Calculated properties

Crystal  Case  Method  no-phonon line energy for electron trapping by the defect in charge state +1 [eV]  E_rel (e⁻ capture at q = +1) [eV]  Mean phonon energy of the q → q − 1 electron-capture transition with q = +1 [meV]  Lower bound to the Huang-Rhys S factor for electron capture at a centre in charge state +1  Classical electron capture barrier ΔEb (initial charge +1) [eV]  Free-to-bound emission peak (radiative electron capture, initial q = +1) [eV]
monoclinic gallium(III) oxide  Au on the Ga site, on the 4i (0.34, 0, 0.19) site  HSE06  2.20  1.24  63  19.5  0.19  0.96